DFT results

- Zr2CrN (R-3m): LDA (remark: doubtful: it relaxed to a cell whose proportions differ from the given one's by over 8%) net moment 0.17 μB per atom